Computed values

wurtzite aluminum nitride, substitutional Ca impurity at the Al site adjacent to interstitial H (Ca(Al)–H(i)), μ_tot(q = 0) = 0 μB, μ_tot(q = -1) = 1 μB, q = -1 in a metastable atomic configuration
functional: r2SCAN + one-dimensional multiphonon theory with HSE06 coupling
remark: one charge is never the lowest (negative U); one vibration describes it poorly; from an extrapolated curve; such values missed their lab check badly, and real capture can be far faster
electron-capture cross section of the 0 charge state at 300 K, direct multiphonon process: 3.2e-23 cm²

non-crystalline In–Ga–Zn oxide with [In]:[Ga]:[Zn] = 3:2:1, O atom (bonded to 2 In, 1 Ga and 1 Zn; 3.40 Å from the defect) at an O vacancy holding two H (charge 0; as two H on metals; the missing O was bonded to 2 In and 2 Ga; nearest metals Ga at 1.6 Å, Ga at 1.9 Å, In at 2.9 Å, In at 3.4 Å and In at 3.5 Å)
functional: DFT-r2SCAN
remark: such values missed their lab check; a learned potential made the glass; includes a lasting rearrangement of the glass
¹⁷O quadrupolar coupling constant C_Q: 1.94 MHz
EFG tensor asymmetry: 0.86

hexafluorobutadiene adsorbed on aminated monoclinic HfO2(001), with 3.8 bridging NH2 and 3.8 bridging OH per nm², coverage 0.95 per nm², reacted: split into C4F5 (on O) and F (on Hf), 1 C-F bond opened
functional: ωB97M-V//r2SCAN+rVV10
remark: not checked against measurements; the surface is metastable, as it has a lower form; other products may be lower
reaction energy for chemisorption from the gas, with reaction at the surface (negative = exothermic): -2.25 eV

SiO2/Si0.75Ge0.25(001) strained to Si, O atom (bonded to 2 Si at 1.62 to 1.71 Å with an angle of 167°; 3.8 Å from the defect's centre; 0.1 Å into the amorphous SiO2 from the interface) at a Si vacancy (charge -1; spin moment 1 μB; 3.4 Å into the Si0.75Ge0.25 from the interface) in a stack
functional: r2SCAN ΔSCF on HSE06 geometries
remark: atoms' shifts narrowly missed their lab check; one small model of the interface; the alloy is an ordered stand-in; the mean of any spin-split line; atoms move off their sites; a bond of the stack has broken; the defect has rebonded away from its first site
ΔBE(O 1s) vs. the interior mean of defect-free amorphous SiO2: -1.82 eV

amorphous InGaO_x (In/Ga = 1/2), O atom (of a hydroxyl; neighbours In at 2.22 Å (which has 6 O), In at 2.24 Å (7 O), In at 2.35 Å (6 O); H at 0.984 Å; 0.98 Å from the defect) at interstitial H (charge +1; as a hydroxyl; nearest metals Ga at 2.4 Å, In at 2.6 Å, In at 2.7 Å, In at 2.9 Å and Ga at 3.1 Å), broadening width 1 eV, energies corrected to reproduce the experimental peak in ZnO
functional: LAK with a full core hole on r2SCAN geometries
remark: such values missed their lab check; a learned potential made the glass
oxygen K-edge photoabsorption onset (defined by σ reaching 0.25 Mb): 533.37 eV
O K-edge absorption centroid position in the 528–548 eV window: 539.47 eV
1st peak energy in O K-XANES (of 3 peaks): 536.3 eV
O K-edge photoabsorption peak location (no. 2 of 3): 539.2 eV
oxygen K-edge NEXAFS peak position (3rd peak out of 3): 545.3 eV

beryllium (Be) (space group P63/mmc), tensile axis ∥ [0001], all other σ_ij = 0
functional: DFT-r2SCAN
lateral strain in the [2-1-10] direction at 1% elongation: 0.0 %
lateral strain in the [2-1-10] direction at 2.5% elongation: 0.0 %
lateral strain in the [2-1-10] direction at 5% elongation: 0.0 %
lateral strain in the [2-1-10] direction at 7.5% elongation: -0.3 %
lateral strain in the [2-1-10] direction at 10% elongation: -0.5 %
lateral strain in the [2-1-10] direction at 12.5% elongation: -0.9 %

amorphous In-Zn oxide (In:Zn = 1:1), O atom (bonded to 2 In and 2 Zn; 3.53 Å from the defect) at an O vacancy holding one H (charge +1; as H on metal; the missing O was bonded to 1 In and 3 Zn; nearest metals In at 1.8 Å, Zn at 2.1 Å, Zn at 2.3 Å, Zn at 3.1 Å and Zn at 3.3 Å)
functional: DFT-r2SCAN
remark: such values missed their lab check; a learned potential made the glass; includes a lasting rearrangement of the glass
¹⁷O quadrupolar coupling constant C_Q: -3.62 MHz
EFG tensor asymmetry: 0.30

α-cristobalite SiO2(101) surface with 4.9 single silanol groups per nm², band of the Si-O stretch of O bonded to Mo and Si (mixed with the Mo-O stretch of O bonded to Mo and Si; one mode per cell) at the reacting site after the step O-MoCl4* + H2S → O-MoCl3(SH)* + HCl (earlier: MoCl5 binds at O-H and loses Cl as HCl), cell area 1.6 nm²
functional: DFT-PBEsol
remark: the product may have lower forms
average bond length for the stretching mode: 1.672 angstrom

ZrO2 with the monoclinic P21/c structure, Sc acceptors on 12.5% of the cation sublattice, O-site vacancies (3.12%) providing charge compensation, Zr28Sc4O62 SQS supercell, one configuration, matched to the polar phase's (001) plane at -2% biaxial strain, own lowest-energy orientation
functional: DFT-PBEsol
remark: not checked against measurements
mean static relative permittivity at constant strain: 18.8
clamped out-of-plane static dielectric constant with the long axis normal to the film and the 2-fold axis in-plane: 16.7
⟨ε_∞⟩: 5.21
smallest principal value of ε_r^S (static): 16.4
intermediate principal value of the clamped static dielectric tensor: 19.7
largest eigenvalue of the static dielectric tensor at fixed strain: 20.3

NH2 adsorbed on bare Ge(111), with adatoms and rest atoms (2×2), coverage 0.60 per nm², intact
functional: rev-vdW-DF2//r2SCAN+rVV10
remark: the same calculation in r2SCAN+rVV10 missed its lab check; the gap nearly closes, so it's sensitive to the cell and method; at best metastable, as a reacted form is lower in r2SCAN+rVV10
E_ads (negative for stable adsorption): -2.57 eV

the reactant complex of the gas-phase ligand exchange Ti(CH3)Cl3 + Al(C2H5)3 → Ti(C2H5)Cl3 + Al(C2H5)2(CH3), singlet
functional: ωB97X-D3(BJ)
relative entropy at 298 K and 1 bar (vs. separated reactants): -175.2 J/(mol K)
Cl–Al distance for the extra bond between the two reactants: 2.61 angstrom
bond order (Mayer) of the additional Cl···Al bonding interaction between the reactants: 0.24
Hirshfeld fragment charge (first reactant): 0.21 e

a shorted capacitor of polar (Pca21) Hf0.5Zr0.5O2 (001) between Ag(110) electrodes, 8 cation planes thick, ordered alloy, fcc Ag strained to fit the film, abrupt single-domain model, polarization counted from cubic fluorite, planes counted from the interface that the polarization points away from
functional: r2SCAN+rVV10
remark: not checked against measurements; the electrode is strained by up to 6.8%; an electrode reconstructed
average Bader charge of the cations in cation plane 7: 2.67 e
average Bader charge of the cations in cation plane 8: 2.51 e